* Sc2Se3 (space group Immm, no. 71): r2SCAN meta-GGA (remark: without LO-TO splitting) highest-frequency Γ mode without LO–TO splitting 279 cm-1
* delta-Au2C4N4Zn (space group C2/c, no. 15): r2SCAN meta-GGA highest lattice vibrational frequency 2264 cm-1, mean phonon frequency 496 cm-1, Debye temperature θD from the average phonon frequency 951 K, widest phononic band gap 1647 cm-1, zero-point energy (ZPE) 92.2 meV atom⁻¹, specific heat capacity at constant volume cV (T = 298 K) 0.364 J/(g K)
* Au3NbTe4 (space group P-43m, no. 215): r2SCAN and r2SCAN+rVV10 max. polar LO freq. 226 cm-1
* In2Se5 (space group C2/m, no. 12): r2SCAN+rVV10 nearest-neighbour bond length d(In–Se) 2.53 Å, distance between nearest selenium atoms 2.70 Å